Simulation summary

DFT-r2SCAN run on RhAl (Pm-3m), Sn migration by the vacancy mechanism, starting from Sn on Rh's site and a vacancy of Rh, whose lowest pair has Sn moved to Al's site (remark: not checked against measurements; an upper bound; activation energies built on it missed their lab check) finished: migration barrier (in all three dimensions) = 3.74 eV, top of the highest hop in which the guest moves (above the lowest guest-vacancy pair) = 1.24 eV
DD-r2SCAN + one-dimensional multiphonon theory with HSE06 coupling run on wurtzite zinc monoxide (#186), Ir at the Zn position (Ir(Zn)), net spin 0 μB at charge +3 and 1 μB at charge +2 (remark: the repulsion is overstated; such values missed their lab check badly, and real capture can be far faster) finished: direct multiphonon capture cross-section at 300 K (hole capture at charge +2) = 7e-20 cm²
RPBE//rev-vdW-DF2 run on reaction Si2Cl6* → 2 SiCl3* on Si-terminated IrSi(011) (axes b < a < c) precovered with 7.6 Si per nm², 1.57 nm² cell (remark: only an estimate, as no saddle converged; the clean surface's value is doubtful; it binds differently on the clean surface) finished: energy of the transition state less that on the clean surface, both relative to the gas = 0.32 eV
LAK ΔSCF on r2SCAN geometries run on amorphous In-Zn oxide (In:Zn = 1:3), O atom (neighbours Zn at 1.86 Å (which has 4 O), Zn at 1.91 Å (5 O), In at 2.04 Å (5 O); H at 2.17 Å; 2.16 Å from the defect) at an O vacancy with one H 2.5 Å away (charge -1; as H on metal; the missing O was bonded to 1 In and 3 Zn; the metals nearest to the vacant site are Zn at 1.5 Å, Zn at 1.7 Å, In at 2.1 Å, Zn at 2.1 Å and Zn at 3.1 Å) (remark: not checked against measurements; a learned potential made the glass; it may ionize in a larger cell; metals trap two of the electrons, and in HSE06 such forms are almost never as stable as charge +1; without the cell's charged background, about 0.2 eV higher per unit of positive charge) finished: core-level O 1s binding-energy shift (relative to its element's mean in the defect-free film) = -0.73 eV
PBE0-D3(BJ) on r2SCAN+rVV10 geometries run on amorphous Zn2SiO4, reaction Si-O + HCl → Si-Cl + H-O of one molecule with one Si-O bond, at one 1.63 Å bond picked for a low transition state, with the attacked Si bonded to 4 O, and the leaving O to 1 Si and 2 Zn at angles of 98° and 110° to the bond (remark: the same calculation in r2SCAN+rVV10 missed its lab check on reaction energies; a learned potential made the glass; other bonds change too; the search is unsure in glasses with a metal; the molecule splits at another bond first) finished: reaction energy (from the free gas and the empty glass, negative if favourable) = 1.44 eV
rev-vdW-DF2 run on reaction Ta((CH3)3CN)(HN(CH3)2)(N(CH3)2)(NH)* → Ta((CH3)3CN)(N(CH3)2)(NH)* + HN(CH3)2* on N-terminated ε-TaN(10-11) (remark: this method puts whole depositions too far uphill) finished: reaction energy (each species adsorbed separately) = -1.12 eV
r2SCAN+rVV10//rev-vdW-DF2 run on atomic H on F-precovered Ru(0001) (11.8 F/nm²), 1.02 nm² cell (remark: the same calculation in rev-vdW-DF2 missed its lab check on clean surfaces) finished: formation energy (against H2(g)) = 0.04 eV, change in adsorption energy from the clean surface (positive if weaker) = 0.77 eV
DD-PBE0 run on an interstitial O2 molecule in amorphous In-Ga-Zn oxide (In:Ga:Zn = 1:1:2), at a site beside a void where it rests at charge 0 as a triplet O2 molecule, with O bonded to no metal, and O bonded to no metal (remark: a learned potential made the glass; not checked against measurements, and a related check on crystals missed; one site in one model; includes a lasting rearrangement of the glass) finished: transition level below conduction band (0/-2) = 0.98 eV, transition level below conduction band (0/-1) = 1.03 eV, transition level below conduction band (-1/-2) = 0.94 eV
transition-state theory on rev-vdW-DF2//r2SCAN+rVV10 run on β-Si3N4(0001) slab with 6.0 NH2 and 6.0 NH surface sites per nm², reaction N-H* + N-Mg(C5H5)* → (N)2Mg* + CpH (later ligand exchange; following N-H* + MgCp2 → N-Mg(C5H5)* + CpH; the grafted Mg is bonded to one N and two NH2 of the surface), 1.50 nm² cell (remark: r2SCAN+rVV10 missed its lab check on barriers; the products lie above the transition state) finished: log10 of the rate constant of crossing the barrier in s⁻¹ (100 °C) = -4.5, log10 of the rate constant of crossing the barrier in s⁻¹ (200 °C) = -0.8, log10 of the rate constant of crossing the barrier in s⁻¹ (300 °C) = 1.6, log10 of the rate constant of crossing the barrier in s⁻¹ (400 °C) = 3.3
DFT-HSE06 run on w-aluminium nitride, Na at the Al position (Na(Al)), charge +1, spin 3/2, about C3v symmetry finished: net spin on all the Al atoms = -0.01 electrons, net spin on all the N atoms = 2.93 electrons, net spin on all the Na atoms = 0.08 electrons
DFT-r2SCAN run on amorphous In-Ga-O with In:Ga = 2:1, Ga atom (bonded to 4 O; to 5 O without the defect; 3.64 Å from the defect) at an O vacancy (charge +2; the missing O was bonded to 4 In; nearest metals In at 2.1 Å, In at 2.2 Å, In at 2.4 Å, In at 2.7 Å and In at 3.2 Å) (remark: such values missed their lab check; a learned potential made the glass) finished: quadrupole coupling C_Q of ⁷¹Ga = 25.8 MHz, field-gradient asymmetry η = 0.76
HSE06 (partly with r2SCAN force constants) + T-matrix and Boltzmann transport run on rutile SnO2 (P42/mnm), Be on Sn's site, charge -2, Be relaxed off the site, no free-carrier scattering, 1e20 defects/cm³ (remark: the same calculation in r2SCAN missed its lab check on dopants that give free carriers; the defect's scattering is probably a little low) finished: mean phonon-defect scattering rate (1.5 THz) = 4.6 ns⁻¹, mean phonon-defect scattering rate (2 THz) = 16 ns⁻¹, mean phonon-defect scattering rate (3 THz) = 85 ns⁻¹, mean phonon-defect scattering rate (4 THz) = 94 ns⁻¹, mean phonon-defect scattering rate (6 THz) = 150 ns⁻¹, mean phonon-defect scattering rate (8 THz) = 110 ns⁻¹
PBEsol ΔSCF on r2SCAN+rVV10 geometries run on hydroxylated α-Al2O3(0001) slab carrying 15.3 bridging OH groups per square nanometer of surface, C atom (bonded to 3 H and O; one of 4 alike) of intact adsorbed Zr(OMe)4, coverage 0.73 per nm² (remark: its lab check passed, but had no case like this) finished: core-level C 1s binding energy (from the vacuum level of the adsorbate-free surface, calibrated to one measured line) = 290.10 eV
DFT-r2SCAN run on elemental silicon (#227), Si-site Se at a full 60° dislocation, Burgers vector 1/2⟨110⟩, line along ⟨110⟩, glide plane (111), core structure: glide set, with a 5/7 ring and its core atoms paired along the line, one defect per 15.4 Å of line (remark: this method missed its lab check) finished: binding energy to the dislocation (positive if they attract, charge 0) = 1.51 eV
harmonic transition-state theory on RPBE//rev-vdW-DF2 run on decomposition of SiHCl2* into SiCl2* and H* over Ni/Si-terminated NiSi(010) (lattice constants ordered b < a < c) finished: log10 of the forward rate constant in s⁻¹ (200 °C) = 11.3, log10 of the forward rate constant in s⁻¹ (300 °C) = 11.7, log10 of the forward rate constant in s⁻¹ (400 °C) = 12.0, log10 of the backward rate constant in s⁻¹ (300 °C, per site at unit coverages) = 4.5
G₀W₀@r2SCAN + r2SCAN relaxation energies run on ceria (CeO2) (Fm-3m), interstitial Au (remark: a lower state may be missing; spin-orbit coupling matters here, and is left out; less sure for a partly filled d or f shell; r2SCAN misplaces the host's 4f levels; an unsure finite-size correction; a charge may not be stable; the host's gap may be too narrow; not converged with the cell's size; not checked against measurements) finished: transition level above valence band (+5/+4) = 0.31 eV, transition level above valence band (+4/+3) = 0.21 eV
DFT-PBEsol run on Cu (Fm-3m), solute Sb on the (111) surface, unreconstructed, with the A step (close-packed, with a square microfacet), on the vicinal (557) surface with terraces 12.4 Å wide, one Sb per 7.6 Å of step, with Sb as an adatom on the terrace, in an hcp hollow finished: height above the unrelaxed terrace = 1.95 Å, shortest Sb-Cu distance = 2.50 Å
r2SCAN with HSE06 band edges run on ordered Ga0.125Al0.875N (#8), Ca at the Al position (Ca(Al)), an ordered alloy, on the 2a site with 4 N neighbours at a mean 1.90 Å, in the growth that favours it most, with chemical potentials relative to the elements of -1.25 eV for Ca and -2.23 eV for Al (remark: not converged with the cell's size; not checked against measurements) finished: formation energy with Fermi level at valence band top (charge -1) = 4.79 eV, formation energy with Fermi level in mid gap = 2.18 eV
r2SCAN-D4//rev-vdW-DF2 run on gaseous CuC9H19N2O in the saturated vapor over solid Cu2(C9H19N2O)2 (C9H19N2O has SMILES CCOC(=NC(C)C)[N-]C(C)C), molecular crystal, space group P21/c, 2 formula units per primitive cell (remark: the same calculation in rev-vdW-DF2 missed its lab check on differences between like compounds; melting and decomposition are ignored; this method overstates metal-organics' vapor pressures, on average over tenfold; a very soft mode may overstate the entropy and pressure) finished: mole fraction (at the temperature where the vapor pressure is 1 Torr) = 3.5e-26
LC-ωPBE-D3(BJ)/SMD//B3LYP-D4 run on Si–Si bond cleavage in the silicon cluster model SiH3-SiH3 by HF2⁻ in aqueous solution, 6 further explicit waters, etchant at 1 mol/L, direct path with no adduct (remark: this method missed its lab check) finished: Gibbs energy of the reactant complex relative to the separated reactants (25 °C) = 28.8 kJ/mol, Gibbs energy of the transition state relative to the separated reactants (Si-F forms, Si-Si breaks and 2 H transfers, 25 °C) = 112.5 kJ/mol, Gibbs energy of the product complex relative to the separated reactants (25 °C) = -60.9 kJ/mol
DD-RSH-CAM run on ordered Mg0.125Zn0.875Se (#216), Ta at the Mg position (Ta(Mg)), an ordered alloy (remark: spin-orbit coupling matters here, and is left out; less sure for a partly filled d or f shell) finished: transition level above valence band (+3/+2) = 0.67 eV, transition level below conduction band (+3/+2) = 2.53 eV, transition level above valence band (+2/+1) = 1.20 eV, transition level below conduction band (+2/+1) = 2.00 eV, transition level above valence band (+1/0) = 2.96 eV, transition level below conduction band (+1/0) = 0.24 eV
LAK on r2SCAN geometries run on amorphous In-Zn-O with In:Zn = 1:2, H atom (neighbours Zn at 1.62 Å (which has 3 O), In at 2.12 Å (4 O); nearest O at 2.73 and 2.83 Å) at an O vacancy holding two H (charge 0; as two H on metals; the missing O was bonded to 2 In and 2 Zn; nearest metals Zn at 1.9 Å, In at 2.4 Å, Zn at 2.6 Å, In at 2.8 Å and Zn at 3.0 Å) (remark: such values missed their lab check, which had only other elements; a learned potential made the glass) finished: quadrupole coupling C_Q of ²H = 0.050 MHz, field-gradient asymmetry η = 0.52
ωB97X-D3(BJ) run on the gas-phase protolysis Ni(CH2CHCH2)Cp + (CH3)3CNH2 → Ni((CH3)3CNH)Cp + CH3CHCH2 finished: reaction entropy at 298 K and 1 bar = 34.2 J/(mol K), zero-point contribution to the reaction enthalpy = -6.9 kJ/mol
DD-r2SCAN run on bixbyite diindium trioxide (#206), N at the O position (N(O)), net spin 0 μB at charge +5 and 1 μB at charge +4 (remark: it has rearranged away from the named sites; an unsure charge correction; the same atoms are lower as another defect; the host itself traps this carrier about as well) finished: transition level above valence band (+5/+4) = 0.47 eV, transition level below conduction band (+5/+4) = 3.05 eV
r2SCAN+rVV10 run on free-standing (211) slab of antipolar orthorhombic (Pbca) Hf0.5Zr0.5O2 with 5 cation layers, indexed on a 10.0 × 5.2 × 5.1 Å cell, Hf and Zr in alternate planes, at +3% biaxial strain, bare (remark: not checked against measurements; it may have no barrier to the lower form; only metastable; the k-mesh can miss a band edge) finished: electron affinity (from the bulk band edge, face with the higher vacuum level) = 2.63 eV, electron affinity (from the bulk band edge, face with the lower vacuum level) = 2.54 eV
DFT-r2SCAN run on amorphous Ga-Zn-O with Ga:Zn = 1:1, Ga atom (bonded to 4 O at 1.80 to 1.90 Å), defect-free, quenched sample 5 (remark: such values missed their lab check; a learned potential made the glass) finished: quadrupole coupling C_Q of ⁷¹Ga = 15.8 MHz, field-gradient asymmetry η = 0.66
HISS run on single Cl-for-O substitution in an amorphous oxide with cation composition In:Ga:Zn = 10:1:1, mean over sites (remark: a learned potential made the glass; not checked against measurements; the sites that gave a value needn't be typical) finished: reaction energy of filling the O vacancy (negative if favourable) (from ½Cl2, charge 0 when empty and +1 when filled, Fermi level at the conduction band minimum) = -2.02 eV
HSE06 + transition-state theory with a kT/h prefactor run on an As dangling bond (backed by two Ga) near the interface of Al2O3 on As-terminated GaAs(001), 0.7 Å into the GaAs from interface 1, the upper As-terminated (001) face of GaAs against Al2O3, total charge -1, reaction: As-H + H in a bond of the channel → bare As + H2 (remark: one path at one site in one model; the bonds that change differ from those named; the H2 is bound to the site; an end point may not be fully relaxed; more than one step, with one saddle converged; not checked against measurements) finished: log10 of the zero-point-corrected forward rate per second (at 125 °C) = -6.6, log10 of the zero-point-corrected forward rate per second (at 400 °C) = 1.6
HSE06-D3(BJ) on r2SCAN+rVV10 geometries run on P-AlS/HfS2 with GaSe-type AlS above HfS2, AbC BccB stacking, sites lettered from the bottom, anions in capitals, strained to a common lattice (remark: not checked against measurements) finished: electrostatic potential step (vacuum above minus below) = 0.1 mV
PBEsol ΔSCF on r2SCAN+rVV10 geometries run on clean Al(111), Cl atom (bonded to Si, and to Al of the surface; one of 2 alike) of intact adsorbed SiHCl3, coverage 0.91 per nm² (remark: its lab check passed, but had no case like this; partly dissociated, with a bond stretched by over 18%; at best metastable, as a reacted form is lower) finished: core-level Cl 2p3/2 binding energy (from the Fermi level, calibrated to one measured line) = 198.79 eV
ωB97M-V/SMD//B3LYP-D4 run on the aqueous cleavage of the Si-Sb bond of SiF3-SbH2 (a cluster model of antimony-doped silicon) by HF, 3 further explicit waters, etchant at 1 mol/L, associative path (remark: this method missed its lab check) finished: electronic energy of the product complex relative to the separated reactants = -119.0 kJ/mol
PBEsol on r2SCAN geometries run on Be_Ta substitutional defect in amorphous Ta75Si25, mean over sites (remark: not checked against measurements; a learned potential made the glass) finished: substitution energy (against bulk Be and bulk Ta) = 0.40 eV